Crystal  Space group  Case  Theory  Calculated band gap [eV]  measured
ordered Mg0.5Zn0.5O  #156  (11-20) face, 9.8 Å film  GGA-PBEsol  2.07  Mg0.5Zn0.5O (alloy): band gap 4.5 eV (film)